Q: What does PET-MAD-S 1.6 (machine-learned potential) give for orthorhombic In2TeS (Pmn21)?
A: The shear modulus (VRH average) is 16.58 GPa, the Young's modulus (Voigt–Reuss–Hill average) is 40.98 GPa, the isotropic Poisson ratio (VRH) is 0.236, the longitudinal wave speed c_L in a polycrystal is 2.949 km/s, the polycrystalline transverse sound velocity is 1.734 km/s and the Debye characteristic temperature from elastic data is 185.6 K.

Q: What does r²SCAN+D3(BJ) give for a two-dimensional (2D) nanosheet of monoclinic NbWS2Se2 (Cm) (2L) (remark: doubtful)?
A: The electron work function is 5.58 eV.

Task: estimate the DFT-PBEsol result for C substituting for N (site 2 of 3) in HfNb5N6 (P-6m2) (5.56% C).
Answer: DOS near E_F (about ±0.4 eV) 0.246 states/eV per atom

Task: estimate the HSE06+D3(BJ) result for a two-dimensional (2D) nanosheet of rhombohedral BiSbTe3 (R3m) (3L) (remark: doubtful).
Answer: conduction band minimum below the vacuum level 4.47 eV